First-principles data

r2SCAN+rVV10 predicts that rubidium trifluoromethoxide (P2$_{1}$/c) has a G-modulus of 7 GPa and an elastic modulus (E) of 18 GPa.
the study of a defect (r2SCAN+rVV10, against HSE06's band edges) gives H at an interstitial site (H$_{\mathrm{i}}$) in Ag$_{2}$HgGeTeS$_{3}$ (Cm) a ΔH$_{f}$ of the defect at E$_{F}$ = E$_{VBM}$ + E$_{g}$/2 in its most favorable growth limit of 1.00 eV.